compound, system, theory, remark, result
otherwise H-terminated Si(001)-(2×1), "reaction GeH3Cl(g) → GeH3* + Cl* (dissociative adsorption) at the two atoms of one dimer (bare Si and bare Si), simulation cell of area 2.36 nm²", r2SCAN+rVV10, -, zero-point correction to the activation barrier (from the adsorbed state) -0.01 eV; zero-point correction to the transition-state energy (relative to the separated reactants) 0.01 eV; zero-point correction to the adsorption energy before reaction 0.02 eV; zero-point correction to the reaction energy (from the separated reactants to the product) 0.02 eV
"Pt(111), with a quarter layer of O in fcc hollows (2×2)", "reaction RuCp2 → Ru(C5H5)* + C5H5* (dissociative adsorption), surface supercell of 1.07 nm²", r2SCAN+rVV10, its electronic state is in doubt, zero-point correction to the activation barrier (from the adsorbed state) -0.07 eV; zero-point correction to the transition-state energy (relative to the separated reactants) -0.08 eV; zero-point correction to the adsorption energy before reaction -0.01 eV; zero-point correction to the reaction energy (from the separated reactants to the product) -0.05 eV
α-cristobalite SiO2(101) with 4.9 single silanols per nm², "reaction O-H* + NiCp2 → O-Ni(C5H5)* + CpH (first ligand exchange), 1.63 nm² cell", r2SCAN+rVV10, -, zero-point correction to the activation barrier (from the adsorbed state) -0.14 eV; zero-point correction to the transition-state energy (relative to the separated reactants) -0.14 eV; zero-point correction to the adsorption energy before reaction 0.01 eV; zero-point correction to the reaction energy (from the separated reactants to the separated products) -0.03 eV
Si(001)-(2×1):H with rebonded SB steps, "reaction H* + H* → H2(g) (recombinative desorption) at two neighbouring rebonded atoms at a step's foot (Ge-H and Ge-H), surface supercell of 4.73 nm²", r2SCAN+rVV10, -, zero-point correction to the activation barrier -0.07 eV; zero-point correction to the reaction energy (to the separated products) -0.14 eV
LaF3 (0001), "ligand transfer F* + SiCl4 → Cl* + SiFCl3, which hands Cl to a top La atom (originally bonded to 9 F), cell area 1.33 nm²", r2SCAN+rVV10, other bonds change too, zero-point correction to the activation barrier (from the adsorbed state) 0.00 eV; zero-point correction to the transition-state energy (relative to the separated reactants) 0.03 eV; zero-point correction to the adsorption energy before reaction 0.03 eV; zero-point correction to the reaction energy (from the separated reactants to the separated products) 0.02 eV
clean Si(001)-(2×1) with one Ga atom in the nearest equivalent top-layer site not bonded to the reaction site, "reaction SiH4(g) → SiH3* + H* (dissociative adsorption) at the two atoms of one dimer (bare Si and bare Si), surface supercell of 2.36 nm²", r2SCAN+rVV10, -, zero-point correction to the activation barrier (from the adsorbed state) -0.02 eV; zero-point correction to the transition-state energy (relative to the separated reactants) 0.02 eV; zero-point correction to the adsorption energy before reaction 0.04 eV; zero-point correction to the reaction energy (from the separated reactants to the product) 0.06 eV
H-covered 4H-SiC(000-1), "reaction SiH3(g) + H* → SiH4(g) (abstraction by a radical) at a surface C atom, 0.98 nm² cell", r2SCAN+rVV10, -, zero-point correction to the activation barrier (from the adsorbed state) -0.12 eV; zero-point correction to the transition-state energy (relative to the separated reactants) -0.11 eV; zero-point correction to the adsorption energy before reaction 0.02 eV; zero-point correction to the reaction energy (from the separated reactants to the separated products) -0.02 eV
clean GaN(0001)-2×2 with Ga adatoms, "reaction GaCl3(g) → GaCl2* + Cl* (dissociative adsorption; GaCl2 goes to the Ga adatom and Cl to the Ga rest atom) at an adatom and the nearest rest atom (bare Ga and bare Ga), 1.05 nm² cell", r2SCAN+rVV10, the saddle may be that of another motion, zero-point correction to the activation barrier (from the adsorbed state) -0.01 eV; zero-point correction to the transition-state energy (relative to the separated reactants) 0.02 eV
α-AlF3(01-12) at its sixfold-coordinated site, "ligand transfer F* + Al(CH3)3 → CH3* + AlF(CH3)2, which hands CH3 to a top Al atom (originally bonded to 6 F), cell area 1.92 nm²", r2SCAN+rVV10, the saddle may be that of another motion, zero-point correction to the activation barrier (from the adsorbed state) -0.09 eV; zero-point correction to the transition-state energy (relative to the separated reactants) 0.05 eV
"clean Ge(001)-2×1, strained by +1.5% in its plane", "reaction SiH4(g) → SiH3* + H* (dissociative adsorption) at the two atoms of one dimer (bare Ge and bare Ge), 2.64 nm² cell", r2SCAN+rVV10, -, zero-point correction to the activation barrier (from the adsorbed state) -0.05 eV; zero-point correction to the transition-state energy (relative to the separated reactants) -0.02 eV; zero-point correction to the adsorption energy before reaction 0.03 eV; zero-point correction to the reaction energy (from the separated reactants to the product) 0.04 eV
m-ZrO2(001) surface hydroxylated with 7.5 bridge-bonded OH per nm², "reaction O-H* + HfCl4 → O-HfCl3* + HCl (first ligand exchange), surface supercell of 1.07 nm²", r2SCAN+rVV10, the saddle covers only a later part of the step, zero-point correction to the activation barrier (from the adsorbed state) -0.12 eV; zero-point correction to the transition-state energy (relative to the separated reactants) -0.09 eV
non-crystalline InGaZnO4 with 6.9 surface OH per nm², "reaction O-Ga(NMe2)2* + H2O → O-Ga(NMe2)(OH)* + HNMe2 (co-reactant's ligand exchange; following O-H* + Ga(NMe2)3 → O-Ga(NMe2)2* + HNMe2; the grafted Ga is bonded to one O and one OH of the surface), surface supercell of 1.16 nm²", r2SCAN+rVV10, one patch of a glass that a learned potential made, zero-point correction to the activation barrier (from the adsorbed state) -0.11 eV; zero-point correction to the transition-state energy (relative to the separated reactants) -0.01 eV; zero-point correction to the adsorption energy before reaction 0.10 eV; zero-point correction to the reaction energy (from the separated reactants to the separated products) 0.06 eV
"hydroxylated monoclinic HfO2(001), with 7.6 bridging OH per nm²", "reaction O-H* + InMe3 → O-InMe2* + CH4 (first ligand exchange), simulation cell of area 1.06 nm²", r2SCAN+rVV10, -, zero-point correction to the activation barrier (from the adsorbed state) -0.12 eV; zero-point correction to the transition-state energy (relative to the separated reactants) -0.07 eV; zero-point correction to the adsorption energy before reaction 0.05 eV; zero-point correction to the reaction energy (from the separated reactants to the separated products) 0.04 eV
Ru(0001) with 4.0 F per nm² on its terrace, "etch step *RuF4 + *F → RuF5(g) (the Ru is an adatom, and takes F from the terrace), 1.01 nm² cell", r2SCAN+rVV10, its electronic state is in doubt, zero-point correction to the activation barrier (from the start of the path) -0.01 eV
pristine InP(110) surface, "reaction HfCl4 → HfCl3* + Cl* (dissociative adsorption), surface supercell of 1.47 nm²", r2SCAN+rVV10, -, zero-point correction to the activation barrier (from the adsorbed state) 0.00 eV; zero-point correction to the transition-state energy (relative to the separated reactants) 0.01 eV; zero-point correction to the adsorption energy before reaction 0.02 eV; zero-point correction to the reaction energy (from the separated reactants to the product) 0.02 eV